Computed values

The (001) facet of CoLaSi2 (Cmcm, orthorhombic) was studied in DFT-r2SCAN, where its work function Φ equals 3.7 eV.
Within r2SCAN+U, Tc2CrLiO6 (R3, rhombohedral) is found to have a B0 of 150 GPa.
Within r2SCAN+U, Mn2HfO6 (P-31m) is found to have a largest local moment of 2.57 μB, a saturation magnetic polarisation Js of 0.00 T and an energy by which FM order is favored over the best competing order of -2 meV per magnetic atom.
Within HSE06, on optB86b-vdW's cells, YZn2AlSe5 (R3m) is found to have a HSE06 bandgap shift for an in-plane strain of +1% of 156 meV.
CuPtNi4 (Amm2, orthorhombic) was studied in DFT-r2SCAN, where its B0 equals 212 GPa.
FeLiSi2O6 (C2, monoclinic) (start: r²SCAN) was studied in spin-polarised G₀W₀@r2SCAN (with r2SCAN+U's spin-orbit coupling added), where its r2SCAN+G0W0 band gap with SOC equals 5.40 eV, its exchange splitting of the conduction band edge from G0W0 on top of r2SCAN including spin-orbit coupling equals 0.00 eV and its position of the lowest empty d state relative to the CBM from r²SCAN-based G₀W₀ with spin-orbit coupling equals 0.00 eV.
Within DFT-r2SCAN, Y5B (Pmmn, orthorhombic) is found to have a formation energy from the elements of -0.1 eV atom⁻¹.
PtSe (R-3m) (no spin) was studied in r2SCAN+rVV10, where its formation energy from the elements equals -0.3 eV atom⁻¹.